Compound; Space group; Case; Functional; Result
Ca2Au2Ga3Al; Cm; +1.2% uniaxial strain along [100]; PBEsol; "density of states within about 0.2 eV of the Fermi level 0.303 states/eV per atom; energy relative to the unstrained cell 0.902 meV/atom; uniaxial stress, positive in tension 1.395 GPa"
Ti4IrRh3As4; P-43m, #215; lattice parameters set to Hf4IrRh3As4 values; PBEsol; "elastic constant C44 64.78 GPa; Poisson's ratio (Hill average) 0.298; longitudinal speed of sound in a polycrystal 4.889 km/s; transverse speed of sound in a polycrystal 2.622 km/s; elastic Debye temperature 331.6 K"
Ta2WMoSe8; P-6m2, #187; -; HSE06+D3(BJ); calculated band gap 0.00 eV
Au3AsS3Te; R3m, #160; lattice parameters set to Ag3AsS3Te values; LDA; density of states within about 0.2 eV of the Fermi level 0.462 states/eV per atom
Mn2B; I4/mcm; +1.5% uniaxial strain along [100]; LDA; density of states within about 0.2 eV of the Fermi level 0.811 states/eV per atom
VTi5Al2; R-3m, #166; -; MACE-MPA-0 (machine-learned potential); volume 15.7 Å³/atom
La2Pt3Ag3; Amm2; -; MACE-MPA-0 (machine-learned potential); lowest optical phonon at the zone centre (negative if imaginary) 50.29 cm⁻¹
HfZr3Sb2P2; P3m1, #156; -; PET-OMAD-S (machine-learned potential); formation energy -1.19 eV/atom
B20-type rhodium germanide; -; -; r2SCAN; "density of states within about 0.2 eV of the Fermi level 0.249 states/eV per atom; energy relative to the Pnma structure 68.01 meV/atom"
Mg4Pd6SnPb; C2/m; -; HSE06; calculated band gap 0.00 eV
selenium monosulfide (SeS); P1, #1; +2% (001) biaxial strain; HSE06+D3; "calculated smallest direct gap 3.146 eV; energy relative to the unstrained cell 0.512 meV/atom; mean in-plane stress, positive in tension 0.210 GPa"
Hf3Rh5; Pbam; -; BLYP; density of states within about 0.4 eV of the Fermi level 0.480 states/eV per atom